Calculated properties

## monoclinic zirconium(IV) oxide, fluorine–hydrogen defect pair (F_i–H_i), charge +1, spin 1/2, about C1 symmetry, nucleus: Zr with 7 O at 2.06 to 2.33 Å and 1 F at 2.25 Å, 2.23 Å from the atom with the most spin
hybrid DFT (HSE06) results
⁹¹Zr nuclear quadrupole coupling constant (NQCC): 27.8 MHz
η_Q: 0.25
net unpaired spin inside the atomic Voronoi polyhedron: -0.003 electrons
spin-up minus spin-down s occupation in the atom's PAW sphere: -0.001 electrons
d-projected spin magnetization within the atom's PAW sphere: -0.003 electrons

## SiCH3* → CH3* + Si* on W(110)
harmonic transition-state theory on r2SCAN+rVV10//rev-vdW-DF2 results
remark: the same calculation in rev-vdW-DF2 missed its lab check on barriers
log10 of the forward rate coefficient in s⁻¹ at 200 °C: -1.1
log10 of the forward rate coefficient in s⁻¹ at 300 °C: 1.2
log10 of the forward rate coefficient in s⁻¹ at 400 °C: 2.8
lg(k_rev/s⁻¹) at 300 °C, site-normalised, unit coverages: 1.2

## model SiOCH: methylated a-SiO2, 2.8 Si-CH3 nm⁻², 1.4 OH nm⁻², WCl5 adsorbed, cell footprint 1.45 nm², gas pressure set to 10 Pa
transition-state theory on HSE06-D3(BJ)//r2SCAN+rVV10 results
remark: not checked against measurements; one patch of a glass that a learned potential made; the slab may have a lower form
log10 of the equilibrium fractional coverage by the intact molecule at 250 °C, ignoring reactions: -4.7

## bare W(110) vs. hydroxylated monoclinic ZrO2(-111) (4.5 bridging OH nm⁻²), initial uptake of tetrakis(dimethylamido)hafnium after the inhibitor 3-hexyne (100 Pa; a full layer wherever it stays), precursor pressure of 10 Pa
transition-state theory on rev-vdW-DF2//r2SCAN+rVV10 (no better than guessing on published processes) results
remark: this method missed its lab check on sticking probabilities; first steps on ideal surfaces, not a film's selectivity; this approach missed its lab check on selectivity; uptake on W(110) is rough; uptake on ZrO2 is rough
log10(R_W(110)/R_ZrO2) for uptake at 150 °C: -23.7
log10(R_W(110)/R_ZrO2) for uptake at 250 °C: -21.2
log10(R_W(110)/R_ZrO2) for uptake at 350 °C: -19.5